First-principles data

formula; space group; system; theory; result; measured
sodium titanium nitride NaTi₃N₄; R3̄m, No. 166; -; GGA-PBEsol; "ρel-ph (T = 300 K, lowest-resistivity direction) 144.78 μΩ·cm; resistivity anisotropy ρ_max/ρ_min 13.22; resistivity due to phonon scattering at 77 K, calculated with Ziman's formula 21.20 μΩ·cm; temperature coefficient of resistivity (TCR) due to electron-phonon scattering at 300 K 0.414 % per K; Drude relaxation time at 300 K 3.3 fs; Drude plasma frequency ωp from PBEsol 2.68 eV"; -
intermetallic Li₅La₃; P4/mmm, No. 123; -; isotropic Eliashberg theory in PBEsol; superconducting Tc within the isotropic approximation to Eliashberg theory 4.6 K; -
Zr₄P₃Te₂; R3m, No. 160; -; r2SCAN+rVV10, from the Fermi surface; mean free-carrier plasma frequency ωpl 2.87 eV; -
titanium tantalum zinc germanide Ti₂Ta₄ZnGe; P4/mmm, No. 123; -; r²SCAN; cell volume per atom 17 Å³ per atom; -
lithium fluoride Li₇F; P4/nmm, No. 129; -; r2SCAN+rVV10; enthalpy of formation -0.7 eV atom⁻¹; -
intermetallic Ra₂BaPt₂; R3̄m, No. 166; -; r²SCAN; "density 7.59 g/cm3; cohesive energy per atom 3.96 eV atom⁻¹; DOS at EF 0.332 per eV per atom"; -
PbBrCl₃; C2/m, No. 12; -; DD-RSH-CAM with spin-orbit coupling; offset of the lowest direct gap above the band gap calculated with DD-RSH-CAM 0.14 eV; -
PtSiSb; P21/c; -; r²SCAN; magnetic moment 0.0 μ_B/atom; -
intermetallic LaRhZn₂Al₂; Cmmm, No. 65; -; r²SCAN; "lowest principal value of ρe-ph at 300 K from the r2SCAN functional 23.47 μΩ·cm; resistivity anisotropy ρ_max/ρ_min (r2SCAN) 1.06; ρph(77 K) from Ziman's formula with r2SCAN 4.06 μΩ·cm; temperature coefficient of the phonon-limited resistivity at 300 K in r2SCAN 0.36 % per K; r2SCAN Drude scattering time τ at 300 K 9.7 fs; r2SCAN plasma frequency 4.59 eV"; -
intermetallic KCaBi; P4/nmm, No. 129; -; r2SCAN+rVV10; "αV/3 at 300 K (r2SCAN, full QHA) 26.4 10⁻⁶/K; degree of cancellation of the positive thermal expansivity contribution by negative-γ phonon modes at T = 300 K (r2SCAN meta-GGA) 0.0 %; adiabatic compression heating coefficient at 300 K calculated with r²SCAN including dispersion 20.7 K/GPa"; -
SrAl4S7; P63; -; r²SCAN; "density 2.56 g/cm3; energy relative to competing phases 78 meV atom⁻¹; cohesive energy per atom 4.50 eV atom⁻¹"; -
Ra3Au; Immm; wavelength: 633, thickness: 10; r²SCAN; variation of reflectance R with polarisation at 633 nm 4 points; -
CuBa₂O₂Br; R3̄m, No. 166; -; optB86b-vdW; magnetic moment 0.0 μ_B/atom; -
HoI₃O₉; P2₁/c, No. 14; -; r2SCAN+D4; enthalpy of formation -1.0 eV atom⁻¹; HoI3O9 (phase not stated): formation enthalpy -330 kcal/mol (298 K)
CdSb2S3I2; C2/m; -; r2SCAN+rVV10; "DOS effective mass of electrons mde 1.17 m_0; lightest principal electron mass 0.16 m_0; largest principal value of the conduction-band effective mass tensor 4.33 m_0; energy of the next band above the CBM at the same k-point, relative to the CBM 0.45 eV; valence-band DOS effective mass 2.00 m_0; minimum eigenvalue of the hole effective-mass tensor 0.30 m_0"; -
Al₂CuGe₂As₅; C2, No. 5; -; r2SCAN+rVV10; "frequency of the softest optical mode at the Brillouin-zone center 91 1/cm; maximum phonon frequency ω_max at Γ (with NAC) 374 1/cm"; -